DFT results

Calculations on KH2AsO4 [Fdd2, No. 43] with r2SCAN+rVV10 yield a mean atomic volume of 12.7 A^3/atom. With r2SCAN+rVV10, we obtain for AgGaSeS [Cc, No. 9] a mean atomic volume of 22.7 A^3/atom. With PBEsol, we obtain for Co2Ta9S6 [P-62m, No. 189] a mean atomic volume of 17.4 A^3/atom. Calculations on Y2ReC2 [Pnma, No. 62] with r2SCAN yield a mean atomic volume of 16.6 A^3/atom. With r2SCAN+rVV10, we obtain for Ba2NCl [R-3m, No. 166] a mean atomic volume of 27.3 A^3/atom. With r2SCAN, we obtain for Cu16MgFe7Sn8Se32 [I-42m] a mean atomic volume of 23.1 A^3/atom. With r2SCAN, we obtain for K2Te2O5 [C2/c, No. 15] a mean atomic volume of 19.1 A^3/atom. With r2SCAN, we obtain for Sc2MoO6 [P42/mnm, No. 136] a mean atomic volume of 11.7 A^3/atom.